First-principles data

ordered Co2Ga0.5Al0.5Sn [No. 47]; hybrid DFT (HSE06); DOS near E_F (about ±0.2 eV): 0.235 states/eV per atom; electron spin polarization in an energy window around E_F: -17.61 %; largest local magnetic moment (spin contribution): 1.113 μB
γ-MoC [P-6m2], +3% biaxial strain in the (10-10) plane, other dimensions held; DFT (r2SCAN); DOS near E_F (about ±0.2 eV): 0.210 states/eV per atom; Fermi velocity averaged over the Fermi surface: 5.353 10⁵ m/s; elastic strain energy: 50.06 meV per atom; half-trace of the in-plane stress tensor (compression negative): 24.15 GPa
Zr3In2Si [P4/mmm]; r²SCAN+SOC; DOS near E_F (about ±0.2 eV): 0.552 states/eV per atom
ordered Sn2Te2Se0.5S0.5 [No. 10]; rVV10 (remark: doubtful); DOS near E_F (about ±0.2 eV): 0.548 states/eV per atom
Mo2IrRh [No. 65]; LDA (VWN); DOS near E_F (about ±0.2 eV): 0.562 states/eV per atom; Fermi velocity averaged over the Fermi surface: 6.212 10⁵ m/s
Zr2Ni2GeSi [P4mm], on the lattice of Nb2Ni2GeSi; hybrid DFT (HSE06); DOS near E_F (about ±0.2 eV): 0.433 states/eV per atom
LaHf2Ni [No. 123]; hybrid DFT (HSE06); DOS near E_F (about ±0.2 eV): 0.806 states/eV per atom
Hf6CNO [No. 149], -3% uniaxial strain parallel to [1-100]; DFT (LDA); DOS near E_F (about ±0.2 eV): 0.686 states/eV per atom
ordered Zr1.5Ti0.5PSe2 [No. 6]; LDA (VWN) (remark: doubtful); DOS near E_F (about ±0.2 eV): 0.432 states/eV per atom
SrNi2Cu3 [No. 191]; DFT (LDA) (remark: doubtful); DOS near E_F (about ±0.2 eV): 0.530 states/eV per atom
tungsten diarsenide [No. 12], +3% axial strain along [010] at fixed cross-section; WC; DOS near E_F (about ±0.2 eV): 0.435 states/eV per atom
TaMoS3Te [P3m1], +2% biaxial strain in the (0001) plane, other dimensions held; r²SCAN+SOC (remark: doubtful: a missing or small moment may come from starting with too little spin, or none); DOS near E_F (about ±0.2 eV): 0.481 states/eV per atom; largest local magnetic moment (spin contribution): 0.025 μB
B2 CoFe, -2.4% (110) biaxial strain; r²SCAN+rVV10; DOS near E_F (about ±0.2 eV): 0.384 states/eV per atom; Fermi velocity averaged over the Fermi surface: 6.127 10⁵ m/s; electron spin polarization in an energy window around E_F: -33.34 %; largest local magnetic moment (spin contribution): 3.050 μB; elastic strain energy: 19.32 meV per atom; half-trace of the in-plane stress tensor (compression negative): -12.12 GPa; vs lab value: unstrained CoFe (Pm-3m): ordered moment = 2.9 μB (for Fe, ordered alloy, neutron diffraction and magnetometer)
Sn3ZnSe4 [No. 38], at the lattice parameters of Cd3ZnSe4; DFT (r2SCAN); DOS near E_F (about ±0.2 eV): 0.195 states/eV per atom
ordered Sn0.125Si0.875 [No. 156]; SCAN; DOS near E_F (about ±0.2 eV): 0.062 states/eV per atom
TiTa2 [No. 139], at the lattice parameters of TiV2; AM05; DOS near E_F (about ±0.2 eV): 1.480 states/eV per atom; Fermi velocity averaged over the Fermi surface: 4.293 10⁵ m/s